Simulation summary

At the DFT (r2SCAN) level, orthorhombic SrLaCuS3 (Pnma) shows a calculated density of 4.77 g/cc, a formation energy ΔE_cp relative to the most competing phases of -21 meV/atom and a cohesive energy of 5.06 eV atom⁻¹. At the r²SCAN+rVV10 level, fcc palladium (non-spin-polarized) shows a calculated density of 11.98 g/cc, a cohesive energy of 4.42 eV atom⁻¹ and a D(E_F) of 2.288 per eV per atom. In the lab, Pd (Fm-3m) shows a density of 12 g/cm³ (near STP) and a cohesive energy of 93 kcal/mol (298 K). According to DFT (r2SCAN), SnSiO4 (Cmcm) has a calculated density of 4.96 g/cc, a formation energy ΔE_cp relative to the most competing phases of 118 meV/atom and a cohesive energy of 5.54 eV atom⁻¹. At the r²SCAN+rVV10 level, monoclinic AgAuTe4 (P2/c) shows a calculated density of 7.95 g/cc, a formation energy ΔE_cp relative to the most competing phases of -19 meV/atom, a cohesive energy of 2.88 eV atom⁻¹ and a D(E_F) of 0.04 per eV per atom. As measured, it has a density of 8.16 g/cm³ (sylvanite). According to DFT (r2SCAN), CsNdZnSe3 (Cmcm) has a calculated density of 4.98 g/cc. According to DFT (r2SCAN), orthorhombic CaRuSn2 (Cmcm) has a calculated density of 7.03 g/cc, a formation energy ΔE_cp relative to the most competing phases of 14 meV/atom, a cohesive energy of 4.16 eV atom⁻¹ and a D(E_F) of 0.51 per eV per atom. At the DFT (r2SCAN) level, HfVAs (Pnma) shows a calculated density of 10.43 g/cc, a formation energy ΔE_cp relative to the most competing phases of -84 meV/atom, a cohesive energy of 5.52 eV atom⁻¹ and a D(E_F) of 0.37 per eV per atom. According to DFT (r2SCAN), orthorhombic MgPt4Ag (Cmmm) has a calculated density of 16.21 g/cc, a formation energy ΔE_cp relative to the most competing phases of 115 meV/atom, a cohesive energy of 4.88 eV atom⁻¹ and a D(E_F) of 0.63 per eV per atom. At the DFT (r2SCAN) level, rhombohedral Mg2PdAl3 (R-3m) shows a calculated density of 3.81 g/cc, a formation energy ΔE_cp relative to the most competing phases of 36 meV/atom, a cohesive energy of 3.42 eV atom⁻¹ and a D(E_F) of 0.34 per eV per atom. According to DFT (r2SCAN), trigonal NaBaAgH4 (P3m1) has a calculated density of 4.16 g/cc, a formation energy ΔE_cp relative to the most competing phases of 36 meV/atom and a cohesive energy of 2.51 eV atom⁻¹. According to DFT (r2SCAN), orthorhombic TmNiSi2 (Cmcm) has a calculated density of 7.54 g/cc, a formation energy ΔE_cp relative to the most competing phases of -27 meV/atom and a D(E_F) of 0.32 per eV per atom. According to DFT (r2SCAN), orthorhombic MgZn2S3 (Cmc21) has a calculated density of 3.38 g/cc, a formation energy ΔE_cp relative to the most competing phases of 16 meV/atom and a cohesive energy of 3.44 eV atom⁻¹. According to DFT (r2SCAN), rhombohedral NaAsS2 (R-3) has a calculated density of 2.74 g/cc, a formation energy ΔE_cp relative to the most competing phases of 24 meV/atom and a cohesive energy of 3.15 eV atom⁻¹. In the lab, NaAsS2 (monoclinic, P21/c) shows a density of 2.86 g/cm³ (directly measured density). At the DFT (r2SCAN) level, monoclinic Hf4N5 (C2/m) shows a calculated density of 11.35 g/cc, a formation energy ΔE_cp relative to the most competing phases of -12 meV/atom, a cohesive energy of 7.39 eV atom⁻¹ and a D(E_F) of 0.18 per eV per atom. According to DFT (r2SCAN), hexagonal tantalum disilicide has a calculated density of 9.12 g/cc, a formation energy ΔE_cp relative to the most competing phases of -99 meV/atom, a cohesive energy of 6.20 eV atom⁻¹ and a D(E_F) of 0.31 per eV per atom. When it is measured, the density is 9.14 g/cm³ (given as specific gravity). At the DFT (r2SCAN) level, rhombohedral MgZr(BO3)2 (R-3) shows a calculated density of 3.93 g/cc, a formation energy ΔE_cp relative to the most competing phases of 14 meV/atom and a cohesive energy of 6.70 eV atom⁻¹. According to DFT (r2SCAN), Ti4Cd2N (Fd-3m) has a calculated density of 6.57 g/cc, a formation energy ΔE_cp relative to the most competing phases of 255 meV/atom, a cohesive energy of 4.08 eV atom⁻¹ and a D(E_F) of 0.60 per eV per atom. According to DFT (r2SCAN), tetragonal Ta8Os (I4/mmm) has a calculated density of 17.29 g/cc, a formation energy ΔE_cp relative to the most competing phases of 12 meV/atom, a cohesive energy of 8.13 eV atom⁻¹ and a D(E_F) of 0.88 per eV per atom. According to r²SCAN+rVV10, orthorhombic HfNiBi (Pmma) has a calculated density of 11.33 g/cc, a formation energy ΔE_cp relative to the most competing phases of -36 meV/atom, a cohesive energy of 5.11 eV atom⁻¹ and a D(E_F) of 0.51 per eV per atom. According to r²SCAN+rVV10, AgAlTe2 (I-42d) has a calculated density of 5.35 g/cc, a formation energy ΔE_cp relative to the most competing phases of -35 meV/atom and a cohesive energy of 3.36 eV atom⁻¹. According to DFT (r2SCAN), tetragonal Ce2NiAl4Ge2 (I4/mmm) has a calculated density of 5.61 g/cc, a formation energy ΔE_cp relative to the most competing phases of 11 meV/atom, a cohesive energy of 4.52 eV atom⁻¹ and a D(E_F) of 0.42 per eV per atom. According to r²SCAN0, orthorhombic Rb16CuHg7F32 (Pmmm) has a calculated density of 5.15 g/cc and a formation energy ΔE_cp relative to the most competing phases of 9 meV/atom. At the optB86b-vdW level, CsDyS2 (P63/mmc) shows a calculated density of 5.27 g/cc and a formation energy ΔE_cp relative to the most competing phases of -147 meV/atom. At the DFT (r2SCAN) level, orthorhombic silver potassium carbonate (KAgCO3) (Ibca) shows a calculated density of 4.00 g/cc, a formation energy ΔE_cp relative to the most competing phases of -42 meV/atom and a cohesive energy of 4.73 eV atom⁻¹. Measurements on KAgCO3 (phase not stated) find a density of 3.769 g/cm³. According to DFT (r2SCAN), monoclinic Zn3Se2S (Cc) has a calculated density of 4.94 g/cc, a formation energy ΔE_cp relative to the most competing phases of 5 meV/atom and a cohesive energy of 2.95 eV atom⁻¹. According to DFT (r2SCAN), Nb2Au3 (I4/mmm) has a calculated density of 14.78 g/cc, a formation energy ΔE_cp relative to the most competing phases of 35 meV/atom, a cohesive energy of 4.77 eV atom⁻¹ and a D(E_F) of 0.66 per eV per atom. At the DFT (r2SCAN) level, monoclinic Hf4CuSi4 (C2/m) shows a calculated density of 10.07 g/cc, a formation energy ΔE_cp relative to the most competing phases of -9 meV/atom, a cohesive energy of 6.13 eV atom⁻¹ and a D(E_F) of 0.32 per eV per atom. According to DFT (r2SCAN), tetragonal Na2NiH4 (I4/mmm) has a calculated density of 2.17 g/cc, a formation energy ΔE_cp relative to the most competing phases of 20 meV/atom and a cohesive energy of 2.54 eV atom⁻¹. According to DFT (r2SCAN), monoclinic NiIr3Sb8 (P2/m) has a calculated density of 9.95 g/cc, a formation energy ΔE_cp relative to the most competing phases of 49 meV/atom, a cohesive energy of 4.21 eV atom⁻¹ and a D(E_F) of 0.30 per eV per atom. According to r²SCAN+rVV10, Mn2FeSn3 (Cmmm) has a calculated density of 7.59 g/cc, a formation energy ΔE_cp relative to the most competing phases of 3 meV/atom, a cohesive energy of 3.75 eV atom⁻¹ and a D(E_F) of 0.37 per eV per atom. According to r²SCAN+rVV10, orthorhombic Ba2Sn (Pnma) has a calculated density of 5.04 g/cc, a formation energy ΔE_cp relative to the most competing phases of -63 meV/atom and a cohesive energy of 3.43 eV atom⁻¹. At the DFT (r2SCAN) level, orthorhombic nickel digermanide (NiGe2) (Cmce) shows a calculated density of 7.63 g/cc, a formation energy ΔE_cp relative to the most competing phases of 86 meV/atom, a cohesive energy of 4.21 eV atom⁻¹ and a D(E_F) of 0.37 per eV per atom.